formula, space group, theory, remark, result
CsH₅P₂O₆, #15, GW (G₀W₀@r2SCAN), -, computed least direct gap 10.12 eV; quasiparticle weight at valence top 0.81; quasiparticle weight at conduction bottom 0.88; computed band gap with spin-orbit coupling 10.10 eV; computed least direct gap with spin-orbit coupling 10.12 eV
Hg₂ReBr₈, #12, r2SCAN+rVV10, -, electron mass (along b) 16 m_e; electron mass (at 6° from [101]) 17 m_e; electron mass (at 22° from the normal to the ab plane) 23 m_e
TaW₆Mo, #123, r²SCAN, -, "electrons per atom (filled shells, Ta 5d) 4.0; band centre from the Fermi level (filled shells, Ta 5d) -2.79 eV; electrons per atom (filled shells, W 5d) 4.9; band centre from the Fermi level (filled shells, W 5d) -2.94 eV; electrons per atom (filled shells, Mo 4d) 5.2; band centre from the Fermi level (filled shells, Mo 4d) -3.01 eV"
Cs2KAg2Br7, I4/mmm, r2SCAN+rVV10, -, nearest neighbours (Ag–Br) 2.64 Å; nearest neighbours (Cs–Br) 3.58 Å; nearest neighbours (K–Br) 3.62 Å
Na₂UPuTe₄, #10, r2SCAN+rVV10, -, states at the Fermi level 0.30 per eV per atom
Ba₂SrRuO₆, #87, r²SCAN, -, magnetisation 0.15 T; spin polarisation at Fermi level 100 %
Tutton salt Rb₂Zn(SeO₄)₂·6H₂O, -, r²SCAN, -, elastic constant (C46) 0.2 GPa
Ca₂Bi₁₀O₁₇, #1, r2SCAN+rVV10 shifted to the HSE06 gap, -, refractive index at 589 nm (at 16° from c) 2.33; refractive index at 589 nm (at 20° from a) 2.44; refractive index at 589 nm (at 29° from b) 2.47
Ti2W2C3, C2/m, r²SCAN, -, absorption of a small sphere in water (400 to 700 nm) 12 μm²/μm³; absorption of a small sphere in water (700 to 1350 nm) 4.2 μm²/μm³
C17H10N4O5, C2/c, r2SCAN + SOC, -, valence spin splitting 0.00 meV; valence spin splitting coefficient α 0.00 eV Å; conduction spin splitting 0.00 meV; conduction spin splitting coefficient α 0.00 eV Å
Ti3Pd2Sn3, P-62m, r²SCAN, -, mean Bader charge (Ti) 1.26 e; mean Bader charge (Pd) -1.18 e; mean Bader charge (Sn) -0.47 e
La3Pt7Ag2, R-3m, r²SCAN, -, absorption of a small sphere in water (400 to 700 nm) 15 μm²/μm³; absorption of a small sphere in water (700 to 1350 nm) 4.5 μm²/μm³
Cs₂PbMnBr₆, #164, r2SCAN+U+rVV10 shifted to the HSE06 gap, -, refractive index at 589 nm (across c) 1.93; refractive index at 589 nm (along c) 1.99
Rb₃Li₂AuF₉, #164, r²SCAN, -, electron density of states mass 6.1 m_e; effective density of conduction states at 300 K 3.8e+20 per cm³; distance to the next conduction band of its spin 0.37 eV; hole density of states mass 19 m_e; effective density of valence states at 300 K 2.2e+21 per cm³; distance to the next valence band of its spin 0.71 eV
Ca₈Pd₃Au₂, #65, r²SCAN, -, reflectance (450 nm) 62 %; reflectance (550 nm) 68 %; reflectance (633 nm) 70 %; reflectance (650 nm) 70 %
Ca₈Cu₂Au, #8, r²SCAN, -, states at the Fermi level per eV per atom of its element (Ca 3d) 0.66; states at the Fermi level per eV per atom of its element (Cu 3d) 0.050; states at the Fermi level per eV per atom of its element (Au 5d) 0.040
Pd₆PtCu₅, #65, r²SCAN, -, permittivity at 633 nm (ε1) -13; permittivity at 633 nm (ε2) 18
Co2Sn3, C2/c, r²SCAN, "metallic, and in good metals electrons carry most of the heat", bulk over shear modulus 2.01; longitudinal sound speed 4.26 km/s; transverse sound speed 2.33 km/s; mean sound speed 2.60 km/s; Debye temperature 290 K; minimum lattice thermal conductivity 0.70 W/(m K)
SnIrTe, #14, r²SCAN, -, mean electron mass 0.62 electron masses
C2H6OS, P21/c, r2SCAN+rVV10, -, elastic constant (C44) 2.5 GPa; elastic constant (C55) 7.9 GPa; elastic constant (C66) 7.7 GPa; elastic constant (C15) -0.8 GPa; elastic constant (C25) 0.4 GPa; elastic constant (C35) -0.8 GPa
Ba3CaZn3, Cmcm, r²SCAN, -, absorption of a small sphere in water (400 to 700 nm) 42 μm²/μm³; absorption of a small sphere in water (700 to 1350 nm) 6.3 μm²/μm³
TlLuNb₆Cl₁₈, #146, r²SCAN, -, "electrons per atom (filled shells, Tl 6s) 2.0; band centre from the valence band top (filled shells, Tl 6s) -5.33 eV; electrons per atom (filled shells, Tl 6p) 0.6; electrons per atom (filled shells, Lu 5d) 1.7; electrons per atom (filled shells, Lu 4f) 14; band centre from the valence band top (filled shells, Lu 4f) -5.28 eV"
GaAlS3, P21/m, r2SCAN+rVV10 shifted to the HSE06 gap, -, onset of direct absorption at 1 per μm 3.40 eV; computed onset above band gap 0.72 eV; onset of direct absorption at 10 per μm 4.31 eV; direct absorption at 589 nm 0.00 per μm; efficiency of an ideal solar cell 0.5 μm thick by direct absorption 1.4 %
TlScSnCl₆, #149, r2SCAN+rVV10, -, nearest neighbours (Sc–Cl) 2.50 Å; nearest neighbours (Sn–Cl) 2.82 Å; nearest neighbours (Tl–Cl) 3.15 Å